Computed values

R-niobium pentoxide
functional: rVV10
highest zone-centre vibration of the computed cell: 853.4 cm⁻¹

Ag2GaInSeTe3 (space group P1)
functional: HSE06
highest zone-centre vibration of the computed cell: 222.0 cm⁻¹
energy of mixing from Ag2In2SeTe3 and Ag2Ga2SeTe3 in the C2 structure: 1.109 meV/atom

Hf2S6Ti (space group R-3)
functional: rVV10
highest zone-centre vibration of the computed cell: 328.3 cm⁻¹

O4SnTi (space group I-4m2)
functional: PBE0
highest zone-centre vibration of the computed cell: 832.1 cm⁻¹
energy of mixing from TiO2 and SnO2 in the I41/amd structure: 41.36 meV/atom

O8SnZr3 (space group Cm)
functional: PBEsol
highest zone-centre vibration of the computed cell: 823.1 cm⁻¹
energy of mixing from SnO2 and ZrO2 in the C2/m structure: -2.642 meV/atom

AlCu2GaO4 (space group I-4)
functional: SevenNet-0 (machine-learned potential)
highest zone-centre vibration of the computed cell: 679.5 cm⁻¹

RuAlCl6 (space group R-3m), -2% uniaxial strain along [0001]
functional: rVV10
remark: not the ground state; doubtful: the run may have ended in a false, metastable or unconverged electronic or spin state
highest zone-centre vibration of the computed cell: 382.1 cm⁻¹

As7P5Ru3 (space group P1)
functional: r²SCAN
highest zone-centre vibration of the computed cell: 427.3 cm⁻¹
energy of mixing from RuP4 and RuAs4 in the P-1 structure: 32.28 meV/atom

H2SSeSr (space group P3m1)
functional: PET-MAD-S 1.6+D3(BJ) (machine-learned potential)
highest zone-centre vibration of the computed cell: 2714 cm⁻¹
energy of mixing from SrH2S2 and SrH2Se2 in the P-3m1 structure: 2.688 meV/atom

AuPt4 (space group C2/m)
functional: PET-OMat-S (machine-learned potential)
highest zone-centre vibration of the computed cell: 177.5 cm⁻¹

La2Se3 (space group Pnma)
functional: PBEsol
highest zone-centre vibration of the computed cell: 200.0 cm⁻¹

GePbSi4 (space group Cm)
functional: r²SCAN
highest zone-centre vibration of the computed cell: 500.8 cm⁻¹